Simulation summary

Crystal  Space group  System  Functional  CBM deformation potential E_def [eV]
Ba2PtTe  #225  temperature: 600, bands: hse06, carriers: electrons, doping: 19  strained cells' levels (r2SCAN, without spin-orbit coupling)  3.0
Se2S  #14  temperature: 900, bands: hse06, carriers: electrons, doping: 19  strained cells' levels (r2SCAN, without spin-orbit coupling)  2.6
Nb2Co2InBi  #122  temperature: 900, bands: hse06, carriers: electrons, doping: 19  strained cells' levels (r2SCAN, without spin-orbit coupling)  0.2
InGaTe5  #82  temperature: 600, bands: hse06, carriers: electrons, doping: 19  strained cells' levels (r2SCAN, without spin-orbit coupling)  1.2
BiO2 (bismuth tetroxide)  #15  -  strained cells' levels (r2SCAN, without spin-orbit coupling)  4.4
InAl3Sb4  I-42m  temperature: 600, bands: hse06, carriers: electrons, doping: 19  strained cells' levels (r2SCAN, without spin-orbit coupling)  2.4
SrPb4Se5  #166  -  strained cells' levels (r2SCAN, without spin-orbit coupling)  3.5
ScGe2SbTe6  #146  temperature: 600, bands: hse06, carriers: electrons, doping: 19  strained cells' levels (r2SCAN, without spin-orbit coupling)  0.5
KNaSn2Sb2  P3m1  temperature: 300, bands: hse06, carriers: electrons, doping: 19  strained cells' levels (r2SCAN, without spin-orbit coupling)  1.6
Y2Te3 (yttrium sesquitelluride)  #71  temperature: 300, bands: hse06, carriers: electrons, doping: 19  strained cells' levels (r2SCAN, without spin-orbit coupling)  4.1
K2AuP  #63  temperature: 600, bands: hse06, carriers: electrons, doping: 19  strained cells' levels (r2SCAN, without spin-orbit coupling)  1.7
AuAlTe2  #122  temperature: 600, bands: hse06, carriers: electrons, doping: 19  strained cells' levels (r2SCAN, without spin-orbit coupling)  6.9